DFT results

crystal, symmetry, theory, remark, formation energy [eV/atom]
CuInBi, I4mm, PET-OMat-S (machine-learned potential), doubtful: it includes the strain energy of another functional's geometry, 0.2
BaLa2HfO6, "R32, #155", MACE-MPA-0 (machine-learned potential), -, -3.2
IrRu2NiGe2, "P-4m2, #115", SevenNet-l3i5 (machine-learned potential), -, -0.2
Sr2PbTiO6, P4mm, PBEsol, -, -2.4